DFT results

With HSE06 hybrid DFT, we obtain for C on Ge's site next to a vacancy of Ge in diamond-cubic Ge (Fd-3m) (at the measured lattice, charge -2, spin 1, about Cs symmetry, nucleus: Ge with 3 Ge at 2.49 to 2.52 Å, 4.19 Å from the atom with the most spin, mean of 2 alike) (remark: the isotropic part lacks core polarization) a principal ⁷³Ge hyperfine value (smallest in size) of -91.5 MHz, a principal ⁷³Ge hyperfine value (middle in size) of -92.4 MHz and a principal ⁷³Ge hyperfine value (largest in size) of -103 MHz.